Computed values

Crystal	Space group	Case	Theory	Atomic volume [Å3/atom]
LaPtIn3	I4mm	-2% biaxial strain in the (001) plane	DFT (PBEsol)	23.8